(0001) RhZnAl₂ surface [P3̄m1], sites: 2 / RPA, on RPBE's structures / ΔE_ads of CO at the RPA level -0.22 eV
AuAl [P4/nmm] / DFT (r2SCAN) / B0 112 GPa
BaLa₂AlO₄N [I4/mcm] / DFT (r2SCAN) / theoretical energy band gap 1.95 eV
SrY₃Si₄ [P1̄] / r2SCAN+rVV10 / volume 22.8 A^3/atom
Hf₃Al₃N [Fd3̄m] / DFT (r2SCAN) / mass density 9.41 g/cm3 / ΔE vs. competing phases 37 meV/atom / atomization energy per atom 5.82 eV per atom / electronic density of states at the Fermi level N(EF) 0.41 per eV per atom
Gd3AlS6 [Cmc21] / hybrid DFT (HSE06) / theoretical smallest direct gap 3.13 eV / theoretical band gap with SOC 3.10 eV
CaNi₈Zn₁₅ [Cm] / DFT (r2SCAN) / mass density 7.58 g/cm3 / atomization energy per atom 2.73 eV per atom / electronic density of states at the Fermi level N(EF) 0.389 per eV per atom
(1 1 0) Cs₃TlNi₂Te₄ surface [Cmcm] / DFT (r2SCAN) (remark: the crystal distorts in a learned potential) / semilocal ionisation potential IP = E_vac − EV 3.05 eV / semilocal EA 2.25 eV
KMgP [P4/nmm] / G0W0 from r2SCAN / theoretical lowest direct energy gap at the G0W0 level including spin–orbit interaction 2.97 eV / theoretical G₀W₀+SOC gap difference Eg(direct) − Eg(fundamental) 0.04 eV
MnScCrO₈ [Pmmn] / r2SCAN+rVV10 / theoretical smallest direct gap 2.01 eV
CaTi2O5 [Pnma] / hybrid DFT (HSE06) / E_f -3.25 eV per atom
Ca₂BeAs₂ [Ibam] / r2SCAN+rVV10 / magnetization M 0.00 μ_B/atom
NiGe₂ [Cmcm] / DFT (r2SCAN) / mass density 6.31 g/cm3 / ΔE vs. competing phases 270 meV/atom / atomization energy per atom 4.04 eV per atom / electronic density of states at the Fermi level N(EF) 0.45 per eV per atom
Ta12MoO33 [C2] / r2SCAN, at 0 K, by one route / spontaneous electric polarisation (Ps) 14.5 μC cm⁻²
Al₃C₄ [P6₃/mmc] / DFT (r2SCAN) / mass density 2.71 g/cm3 / ΔE vs. competing phases 288 meV/atom / atomization energy per atom 5.77 eV per atom / electronic density of states at the Fermi level N(EF) 0.16 per eV per atom
CoPt₂ [P6₃mc] / DFT (r2SCAN) / shear modulus 84 GPa / Young's modulus (Y) 224 GPa
3C-SiC [F-43m], (110) surface, slab: large / RPBE / Ead of C using RPBE 2.61 eV
Y₄Hf₄N₇ [P3̄m1], isolated O impurity / DFT (r2SCAN) / enthalpy of solution of O substituting for N -6.32 eV / solution energy of O on the N site at saturation 0.27 eV / volume change per O atom substituting for N -1.9 Å³
Ag₁₆Mg₇SnGe₈Se₃₂ [P1] / HSEsol / mass density 5.28 g/cm3
Li₃ScAl₂C₃ [Imm2] / DFT (r2SCAN) / magnetization M 0.00 μ_B/atom
Al₆O [P3m1] / r2SCAN+rVV10 / mass density 2.95 g/cm3 / ΔE vs. competing phases 93 meV/atom / atomization energy per atom 4.33 eV per atom / electronic density of states at the Fermi level N(EF) 0.29 per eV per atom
K2LiGdH6 [Fm-3m] / an estimate of Ce³⁺'s light (r2SCAN+U ΔSCF and a learned potential's force constants) (remark: in a strongly distorted host) / estimated ΔE_Stokes(Ce³⁺) 0.35 eV / estimated FWHM of each of the two Ce³⁺ emission bands at 300 K 326 meV
(0 1 0) YB₃O₆ surface [P2₁/c] / r2SCAN+rVV10 / surface formation energy 0.82 J m-2
(112̄2) Hf₃Mo₆C₈ surface [P3̄1m] / the study of adsorption in HSE06+D4 (starting from r2SCAN's structures) / energy of adsorption of hydrogen from D4-corrected HSE06 -0.57 eV / energy of adsorption of nitrogen from D4-corrected HSE06 -0.65 eV / E_ads(H) − E_ads(N) (HSE06+D4) 0.08 eV